Computed values

| Formula | Space group | System | Functional | Result |
|---|---|---|---|---|
| post-perovskite MgGeO3 | Cmcm | Li on Mg's site | the study of a defect (r²SCAN, against HSE06's band edges, with one trapped carrier's self-interaction removed) | defect's formation energy in mid-gap, under the growth that favours it -0.01 eV; defect's formation energy in mid-gap on its cheapest site, under the growth that favours it -0.01 eV |
| La-Al compound La<sub>2</sub>Al<sub>7</sub> | C2/m | - | r2SCAN meta-GGA | density 4.05 g/cm³; energy above competing phases 47 meV/atom; cohesive energy 4.05 eV/atom; states at Fermi level 0.25 per eV per atom |